HfN (Fm-3m), isolated [100] nanowire with a diameter of 0.62 nm, made, Hf6N6 per period, 12 atoms in total
functional: r²SCAN
N_broken/N_bulk for bonds no longer than 2.7 Å in the ideal cut: 28 %
fraction of undercoordinated atoms in the ideal bulk-cut structure: 100 %